* LaFe5Al7 (C2), substitutional Zn impurity at the Al site (ZnAl) (next to 7 Al, 6 Fe and 1 La), 1 in every 14 substituted: r²SCAN (remark: doubtful: it includes the strain energy of another functional's geometry) substitution energy 0.68 eV
* Ca2Nb3O8 (C2/m), neutral missing Nb atom (VNb) (site 2 of 2), 26-site supercell: HSE (remark: doubtful: a missing or small moment may come from starting with too little spin, or none) density of states within about 0.4 eV of the Fermi level 0.072 states/eV per atom
* Fe5NiB6 (Amm2): HSE12 density of states within about 0.4 eV of the Fermi level 0.205 states/eV per atom, spin polarisation near the Fermi level -28.71 %, largest spin moment on one atom 2.609 μB
* Mg2Ni3In3 (P63/mcm), neutral Mg self-interstitial (Mg_i), 32-site supercell: r²SCAN largest shift of a host atom 0.520 Å
* CdSn2S3 (Imm2): r2SCAN+rVV10 lattice constant a 3.993 Å, lattice constant b 16.99 Å, lattice constant c 4.426 Å
* MgSc4ZnO8 (R3m), B substituting for Zn, 1 in 4: PET-OMat-S (machine-learned potential) substitution energy -0.28 eV
* Cu2SiS3 (Cm), substitutional Se impurity at the S site (SeS) (next to 3 Cu and 1 Si), 1 in every 18 substituted: GGA-PBEsol calculated widest gap near the Fermi level 1.161 eV, calculated gap between filled and empty levels 1.161 eV [experimental value: undoped Cu2SiS3 (phase not stated): band gap 2.56 eV]
* YWN2 (Pnma): r2SCAN+D3(BJ)-ATM (remark: doubtful: it includes the strain energy of another functional's geometry) energy of formation -1.32 eV per atom